DFT results

With r2SCAN, we obtain for InGaAsSb(110) (space group P222$_{1}$) (film thickness 13.0 Å) an average nearest-neighbor distance of 2.566 Å, a distance between the top and bottom atomic planes of the slab of 11.74 Å and a minimum interatomic distance of 2.448 Å. With r2SCAN, we obtain for a neutral nitrogen vacancy (site 5 of 5) in Zr$_{5}$V$_{2}$C$_{2}$N$_{5}$ (space group P1) (28 atoms/cell) (remark: doubtful: the cells may differ in a second way, such as a distortion that only some of them made, so their differences needn't come from the stated change) a DOS near E$_{F}$ (about ±0.4 eV) of 0.367 states/eV per atom.